Computed values

DFT-PBEsol predicts that Fe₃RuSi₄ (space group Im-3m) (remark: doubtful: the average over energy may be far from the value at the Fermi level itself, and can even change the other way) has a density of states within about 0.4 eV of the Fermi level of 0.379 states/eV per atom. PBEsol+SOC predicts that IrCo2Al2Ga (space group I4/mmm) has a density of states within about 0.4 eV of the Fermi level of 0.425 states/eV per atom, a largest spin moment on one atom of 0.209 μB and a largest orbital moment on one atom, in size of 0.012 μB. r2SCAN+rVV10 predicts that ordered Ge₀.₅Si₅.₅C (space group R3m) ([0001] axis strained uniaxially by -1.6%) has a density of states within about 0.4 eV of the Fermi level of 0.076 states/eV per atom, an energy relative to the unstrained cell of 3.369 meV/atom and a uniaxial stress, positive in tension of -3.933 GPa. DFT-HSE06 gives TaPdRhAl (space group I4/mmm) a density of states within about 0.4 eV of the Fermi level of 0.302 states/eV per atom, a shear modulus (Hill average) of 112.5 GPa, a Young's modulus (Hill average) of 288.5 GPa, a highest zone-centre vibration of the computed cell of 355.6 cm⁻¹, an energy of mixing from TaRh2Al and TaPd2Al in the P4/mmm structure of -15.01 meV/atom and a Poisson's ratio (Hill average) of 0.283. DFT-r2SCAN gives Sc₄P₃S (space group Pm-3m) a density of states within about 0.4 eV of the Fermi level of 0.223 states/eV per atom, a shear modulus (Hill average) of 73.61 GPa, a Young's modulus (Hill average) of 179.0 GPa, a highest zone-centre vibration of the computed cell of 332.5 cm⁻¹, an energy of mixing from ScS and ScP in the Fm-3m structure of -57.02 meV/atom and a Poisson's ratio (Hill average) of 0.216. DFT-PBEsol predicts that Ba₂SrPd₆Sn₃ (space group C2/m) has a density of states within about 0.4 eV of the Fermi level of 0.552 states/eV per atom, a shear modulus (Hill average) of 25.38 GPa, a Young's modulus (Hill average) of 66.79 GPa, a highest zone-centre vibration of the computed cell of 196.9 cm⁻¹, an energy of mixing from BaPd2Sn and SrPd2Sn in the R-3m structure of 2.785 meV/atom and a Poisson's ratio (Hill average) of 0.316. DFT-PBEsol predicts that Ag3Pt5 (space group Amm2) has a density of states within about 0.4 eV of the Fermi level of 0.856 states/eV per atom. DFT-PBEsol predicts that MnNi2SnN (space group P4/mmm) has a density of states within about 0.4 eV of the Fermi level of 0.520 states/eV per atom, a spin polarisation near the Fermi level of 32.09 %, a highest zone-centre vibration of the computed cell of 638.1 cm⁻¹ and a largest spin moment on one atom of 2.074 μB.